DFT results

| Compound | Symmetry | System | Method | Lowest zone-center optical phonon frequency (negative if imaginary) [cm-1] |
|---|---|---|---|---|
| orthorhombic B$_2$PAs | Pmc2$_1$ | +1.2% biaxial strain in the (001) plane | DFT (r2SCAN) | 145.6 |
| rhombohedral Al$_6$GaP$_4$As$_3$ | R3m | -1% biaxial strain in the (11-20) plane | DFT (r2SCAN) | 47.20 |